Calculated properties

HSE06 on r²SCAN geometries predicts that an O atom (bonded to 4 In at 2.08 to 2.39 Å) in amorphous In-Ga-Zn oxide (In:Ga:Zn = 10:1:1) (defect-free, quenched sample 5) (remark: such values missed their lab check; a learned potential made the glass; the sign means little, as η is near 1) has an oxygen-17 quadrupolar coupling C_Q of -2.41 MHz.
LAK on r²SCAN geometries predicts that an O atom (bonded to 2 In and 2 Ga; to 1 In and 2 Ga without the defect; 3.93 Å from the defect) at interstitial H (charge -1; as a hydroxyl; nearest metals Ga at 2.4 Å, Ga at 2.5 Å, In at 2.6 Å, In at 2.9 Å and Ga at 3.3 Å) in amorphous phase of In-Ga-Zn-O with 3:2:1 cation stoichiometry (remark: such values missed their lab check; a learned potential made the glass; metals trap two of the electrons, and in HSE06 such forms are almost never as stable as charge +1) has an oxygen-17 quadrupolar coupling C_Q of -1.41 MHz.
LAK on r²SCAN geometries predicts that an O atom (bonded to 2 Ga and 2 Zn; 3.19 Å from the defect) at interstitial H (charge -1; as a hydroxyl; nearest metals Zn at 2.2 Å, Zn at 2.4 Å, Zn at 2.4 Å, Zn at 2.4 Å and Zn at 2.7 Å) in amorphous Ga-Zn-O with Ga:Zn = 1:2 (remark: such values missed their lab check; a learned potential made the glass; metals trap two of the electrons, and in HSE06 such forms are almost never as stable as charge +1; includes a lasting rearrangement of the glass; the sign means little, as η is near 1) has an oxygen-17 quadrupolar coupling C_Q of -3.24 MHz.
HSE06 on r²SCAN geometries gives an O atom (bonded to 1 In and 3 Zn at 1.99 to 2.23 Å) in amorphous In-Zn-O with In:Zn = 1:2 (quenched sample no. 6, free of defects) (remark: such values missed their lab check; a learned potential made the glass) an oxygen-17 quadrupolar coupling C_Q of 4.48 MHz.
HSE06 on r²SCAN geometries gives an O atom (bonded to 3 Ga and 1 Zn; 3.34 Å from the defect) at an O vacancy holding two H (charge 0; as two H on metals; the missing O was bonded to 3 Ga; nearest metals Ga at 1.7 Å, Ga at 1.9 Å, Ga at 2.1 Å, Zn at 2.9 Å and Ga at 3.0 Å) in amorphous Ga-Zn-O with Ga:Zn = 5:1 (remark: such values missed their lab check; a learned potential made the glass) an oxygen-17 quadrupolar coupling C_Q of 3.05 MHz.
DFT-r2SCAN predicts that an O atom (bonded to 1 In and 2 Ga; 2.74 Å from the defect) at an O vacancy holding one H (charge -1; as H on metal; the missing O was bonded to 2 In and 2 Ga; nearest metals Ga at 2.3 Å, In at 2.3 Å, Ga at 2.5 Å, In at 2.7 Å and Ga at 2.8 Å) in amorphous In-Ga oxide (In:Ga = 1:1) (remark: such values missed their lab check; a learned potential made the glass; it may ionize in a larger cell; metals trap two of the electrons, and in HSE06 such forms are almost never as stable as charge +1) has an oxygen-17 quadrupolar coupling C_Q of 6.40 MHz and an asymmetry parameter η of the electric field gradient tensor of 0.17.
DFT-r2SCAN predicts that an O atom (neighbours Ga at 1.92 Å (which has 5 O), Ga at 1.95 Å (3 O), In at 2.19 Å (6 O), In at 2.28 Å (6 O); 3.08 Å from the defect) at an O vacancy with one H 3.2 Å away (charge -1; as H on metal; the missing O was bonded to 2 In, 1 Ga and 1 Zn; the metals nearest to the vacant site are Ga at 1.5 Å, In at 1.9 Å, In at 2.1 Å, Ga at 3.7 Å and In at 3.8 Å) in amorphous phase of In-Ga-Zn-O with 4:1:1 cation stoichiometry (remark: such values missed their lab check; a learned potential made the glass; it may ionize in a larger cell; metals trap two of the electrons, and in HSE06 such forms are almost never as stable as charge +1; includes a lasting rearrangement of the glass) has an oxygen-17 quadrupolar coupling C_Q of 2.53 MHz and an asymmetry parameter η of the electric field gradient tensor of 0.70.
DFT-r2SCAN predicts that an O atom (bonded to 3 In at 2.07 to 2.17 Å) in amorphous phase of In-Ga-Zn-O with 3:1:1 cation stoichiometry (quenched sample no. 8, free of defects) (remark: such values missed their lab check; a learned potential made the glass) has an oxygen-17 quadrupolar coupling C_Q of 4.24 MHz and an asymmetry parameter η of the electric field gradient tensor of 0.60.
LAK on r²SCAN geometries predicts that an O atom (bonded to 2 In and 2 Zn; 3.22 Å from the defect) at an O vacancy with one H 3.8 Å away (charge -1; as H on metal; the missing O was bonded to 1 Ga and 2 Zn; the metals nearest to the vacant site are In at 1.6 Å, In at 1.8 Å, Zn at 1.9 Å, Zn at 3.5 Å and In at 3.6 Å) in amorphous phase of In-Ga-Zn-O with 5:1:3 cation stoichiometry (remark: such values missed their lab check; a learned potential made the glass; it may ionize in a larger cell; metals trap two of the electrons, and in HSE06 such forms are almost never as stable as charge +1) has an oxygen-17 quadrupolar coupling C_Q of 2.83 MHz.
HSE06 on r²SCAN geometries gives an O atom (bonded to 2 Ga and 1 Zn; 2.19 Å from the defect) at an O vacancy with one H 3.0 Å away (charge -1; as H on metal; the missing O was bonded to 2 Ga and 2 Zn; the metals nearest to the vacant site are Ga at 1.1 Å, Ga at 1.7 Å, Zn at 2.5 Å, Ga at 3.2 Å and Zn at 3.4 Å) in amorphous Ga-Zn-O with Ga:Zn = 2:1 (remark: such values missed their lab check; a learned potential made the glass; metals trap two of the electrons; includes a lasting rearrangement of the glass) an oxygen-17 quadrupolar coupling C_Q of 5.14 MHz.
LAK on r²SCAN geometries gives an O atom (bonded to 1 Ga and 2 Zn; 2.62 Å from the defect) at an O vacancy (charge 0; the missing O was bonded to 1 Ga and 3 Zn; nearest metals Ga at 1.5 Å, Zn at 1.6 Å, Zn at 2.7 Å, Zn at 2.8 Å and Zn at 3.1 Å) in amorphous Ga-Zn-O with Ga:Zn = 1:5 (remark: such values missed their lab check; a learned potential made the glass) an oxygen-17 quadrupolar coupling C_Q of 4.19 MHz.
HSE06 on r²SCAN geometries predicts that an O atom (bonded to 1 In and 3 Ga; 2.95 Å from the defect) at an O vacancy (charge 0; the missing O was bonded to 2 In and 2 Ga; nearest metals Ga at 1.6 Å, In at 2.1 Å, Ga at 2.2 Å, In at 2.4 Å and Ga at 3.4 Å) in amorphous In-Ga oxide (In:Ga = 2:1) (remark: such values missed their lab check; a learned potential made the glass; the structure isn't a minimum in HSE06) has an oxygen-17 quadrupolar coupling C_Q of 4.61 MHz.
LAK on r²SCAN geometries gives an O atom (bonded to 2 Ga and 1 Zn; 3.74 Å from the defect) at an O vacancy holding two H (charge +2; as one H on metal and a hydroxyl; the missing O was bonded to 1 In, 2 Ga and 1 Zn; nearest metals Ga at 1.8 Å, Ga at 2.3 Å, In at 2.4 Å, Zn at 2.8 Å and Ga at 3.4 Å) in amorphous phase of In-Ga-Zn-O with 2:3:1 cation stoichiometry (remark: such values missed their lab check; a learned potential made the glass) an oxygen-17 quadrupolar coupling C_Q of 4.20 MHz.
LAK on r²SCAN geometries predicts that an O atom (bonded to 3 In and 1 Zn; 2.83 Å from the defect) at interstitial H (charge -1; as H on metal; nearest metals Zn at 1.8 Å, In at 2.0 Å, In at 3.3 Å, In at 3.3 Å and In at 3.4 Å) in amorphous In-Zn-O with In:Zn = 5:1 (remark: such values missed their lab check; a learned potential made the glass; usually not the lowest form at this charge) has an oxygen-17 quadrupolar coupling C_Q of 3.42 MHz.
LAK on r²SCAN geometries gives an O atom (bonded to 2 In and 1 Ga; 3.82 Å from the defect) at interstitial H (charge -1; as a hydroxyl; nearest metals Ga at 2.5 Å, In at 2.7 Å, Ga at 2.7 Å, Ga at 2.9 Å and Ga at 2.9 Å) in amorphous In-Ga-O with In:Ga = 1:5 (remark: such values missed their lab check; a learned potential made the glass; metals trap two of the electrons, and in HSE06 such forms are almost never as stable as charge +1) an oxygen-17 quadrupolar coupling C_Q of 4.60 MHz.
HSE06 on r²SCAN geometries gives an O atom (bonded to 4 Zn; 3.94 Å from the defect) at an O vacancy (charge +2; the missing O was bonded to 4 Zn; nearest metals Zn at 1.7 Å, Zn at 2.4 Å, Zn at 2.7 Å, Zn at 2.9 Å and In at 3.1 Å) in amorphous In-Zn-O with In:Zn = 1:5 (remark: such values missed their lab check; a learned potential made the glass; includes a lasting rearrangement of the glass) an oxygen-17 quadrupolar coupling C_Q of -3.85 MHz.
DFT-r2SCAN predicts that an O atom (neighbours Ga at 1.91 Å (which has 4 O), Ga at 2.03 Å (5 O), In at 2.31 Å (6 O), In at 2.34 Å (5 O); 2.53 Å from the defect) at an O vacancy holding one H (charge +1; as H on metal; the missing O was bonded to 3 In and 1 Ga; nearest metals In at 2.0 Å, In at 2.1 Å, Ga at 2.1 Å, In at 2.7 Å and Ga at 3.7 Å) in amorphous In-Ga-O with In:Ga = 3:1 (remark: such values missed their lab check; a learned potential made the glass) has an oxygen-17 quadrupolar coupling C_Q of 2.38 MHz and an asymmetry parameter η of the electric field gradient tensor of 0.60.
DFT-r2SCAN predicts that an O atom (of a hydroxyl; neighbours Ga at 1.94 Å (which has 5 O), Ga at 1.95 Å (5 O); H at 0.969 Å; 0.97 Å from the defect) at interstitial H (charge +1; as a hydroxyl; nearest metals Ga at 2.5 Å, Ga at 2.6 Å, Ga at 2.6 Å, Ga at 3.1 Å and Ga at 3.2 Å) in amorphous phase of In-Ga-Zn-O with 1:4:1 cation stoichiometry (remark: such values missed their lab check; a learned potential made the glass) has an oxygen-17 quadrupolar coupling C_Q of -6.27 MHz and an asymmetry parameter η of the electric field gradient tensor of 0.67.
DFT-r2SCAN predicts that an O atom (bonded to 2 In and 1 Ga at 1.85 to 2.15 Å) in amorphous phase of In-Ga-Zn-O with 2:1:3 cation stoichiometry (quenched sample no. 3, free of defects) (remark: such values missed their lab check; a learned potential made the glass) has an oxygen-17 quadrupolar coupling C_Q of 4.19 MHz and an asymmetry parameter η of the electric field gradient tensor of 0.49.
DFT-r2SCAN predicts that an O atom (bonded to 1 In and 3 Zn at 1.92 to 2.18 Å) in amorphous phase of In-Ga-Zn-O with 5:1:6 cation stoichiometry (quenched sample no. 6, free of defects) (remark: such values missed their lab check; a learned potential made the glass) has an oxygen-17 quadrupolar coupling C_Q of -1.73 MHz and an asymmetry parameter η of the electric field gradient tensor of 0.57.
DFT-r2SCAN predicts that an O atom (bonded to 1 Ga and 3 Zn; 2.75 Å from the defect) at interstitial H (charge +1; as a hydroxyl; nearest metals Zn at 2.4 Å, Zn at 2.4 Å, Zn at 2.5 Å, In at 2.8 Å and Ga at 2.8 Å) in amorphous phase of In-Ga-Zn-O with 1:3:6 cation stoichiometry (remark: such values missed their lab check; a learned potential made the glass; includes a lasting rearrangement of the glass) has an oxygen-17 quadrupolar coupling C_Q of -1.93 MHz and an asymmetry parameter η of the electric field gradient tensor of 0.44.
LAK on r²SCAN geometries gives an O atom (bonded to 1 In, 1 Ga and 1 Zn; to 1 In, 2 Ga and 1 Zn without the defect; 2.19 Å from the defect) at an O vacancy holding one H (charge +1; as H on metal; the missing O was bonded to 1 In and 2 Ga; nearest metals Ga at 1.7 Å, Ga at 2.2 Å, In at 2.3 Å, In at 3.0 Å and Zn at 3.4 Å) in amorphous phase of In-Ga-Zn-O with 2:1:1 cation stoichiometry (remark: such values missed their lab check; a learned potential made the glass) an oxygen-17 quadrupolar coupling C_Q of 4.79 MHz.
DFT-r2SCAN predicts that an O atom (bonded to 3 In and 1 Zn; 2.53 Å from the defect) at an O vacancy with one H 2.1 Å away (charge -1; as H on metal; the missing O was bonded to 3 In and 1 Zn; the metals nearest to the vacant site are Zn at 1.7 Å, In at 1.7 Å, In at 2.1 Å, In at 2.6 Å and Zn at 3.6 Å) in amorphous In-Ga-Zn oxide (In:Ga:Zn = 2:1:2) (remark: such values missed their lab check; a learned potential made the glass; it may ionize in a larger cell; metals trap two of the electrons, and in HSE06 such forms are almost never as stable as charge +1) has an oxygen-17 quadrupolar coupling C_Q of -2.01 MHz and an asymmetry parameter η of the electric field gradient tensor of 0.87.
DFT-r2SCAN gives an O atom (bonded to 1 In and 2 Ga; 2.96 Å from the defect) at an O vacancy (charge +2; the missing O was bonded to 1 In and 2 Ga; nearest metals Ga at 2.0 Å, Ga at 2.1 Å, In at 2.2 Å, Ga at 3.3 Å and Ga at 3.5 Å) in amorphous In-Ga-O with In:Ga = 1:2 (remark: such values missed their lab check; a learned potential made the glass) an oxygen-17 quadrupolar coupling C_Q of 5.33 MHz and an asymmetry parameter η of the electric field gradient tensor of 0.27.
LAK on r²SCAN geometries predicts that an O atom (bonded to 2 In, 1 Ga and 1 Zn; 2.97 Å from the defect) at interstitial H (charge -1; as a hydroxyl; nearest metals Zn at 2.5 Å, In at 2.6 Å, In at 2.7 Å, In at 2.7 Å and In at 2.7 Å) in amorphous InGaZnO4 generated with a cooling rate of 3 K/ps (remark: such values missed their lab check; a learned potential made the glass; metals trap two of the electrons, and in HSE06 such forms are almost never as stable as charge +1; includes a lasting rearrangement of the glass) has an oxygen-17 quadrupolar coupling C_Q of -2.47 MHz.
LAK on r²SCAN geometries predicts that an O atom (bonded to 1 In and 3 Zn; 3.15 Å from the defect) at interstitial H (charge +1; as a hydroxyl; nearest metals Zn at 2.5 Å, Zn at 2.5 Å, Zn at 2.5 Å, In at 2.7 Å and In at 2.8 Å) in amorphous In-Zn-O with In:Zn = 1:1 (remark: such values missed their lab check; a learned potential made the glass; includes a lasting rearrangement of the glass) has an oxygen-17 quadrupolar coupling C_Q of -2.13 MHz.
HSE06 on r²SCAN geometries predicts that an O atom (bonded to 2 Ga; 3.21 Å from the defect) at interstitial H (charge +1; as a hydroxyl; nearest metals Ga at 2.4 Å, Ga at 2.7 Å, Ga at 3.1 Å, Ga at 3.3 Å and Ga at 3.3 Å) in Ga2O3 in the amorphous phase (remark: such values missed their lab check; a learned potential made the glass) has an oxygen-17 quadrupolar coupling C_Q of 5.81 MHz.
HSE06 on r²SCAN geometries predicts that an O atom (bonded to 3 Ga; 3.35 Å from the defect) at interstitial H (charge +1; as a hydroxyl; nearest metals Ga at 2.4 Å, Ga at 2.5 Å, Zn at 2.9 Å, In at 3.1 Å and Ga at 3.2 Å) in amorphous In-Ga-Zn oxide (In:Ga:Zn = 1:2:1) (remark: such values missed their lab check; a learned potential made the glass) has an oxygen-17 quadrupolar coupling C_Q of 4.16 MHz.
LAK on r²SCAN geometries gives an O atom (bonded to 2 Ga and 1 Zn; 3.48 Å from the defect) at an O vacancy holding one H (charge +1; as H on metal; the missing O was bonded to 2 Ga and 2 Zn; nearest metals Zn at 1.7 Å, Ga at 1.9 Å, Ga at 2.3 Å, Zn at 2.4 Å and Ga at 3.4 Å) in amorphous phase of In-Ga-Zn-O with 1:3:2 cation stoichiometry (remark: such values missed their lab check; a learned potential made the glass) an oxygen-17 quadrupolar coupling C_Q of 3.00 MHz.
HSE06 on r²SCAN geometries gives an O atom (bonded to 2 In and 2 Zn; 3.89 Å from the defect) at an O vacancy holding one H (charge +1; as H on metal; the missing O was bonded to 3 In and 1 Zn; nearest metals In at 2.1 Å, In at 2.2 Å, In at 2.5 Å, Zn at 2.7 Å and In at 3.6 Å) in amorphous In-Zn-O with In:Zn = 2:1 (remark: such values missed their lab check; a learned potential made the glass; includes a lasting rearrangement of the glass) an oxygen-17 quadrupolar coupling C_Q of -1.09 MHz.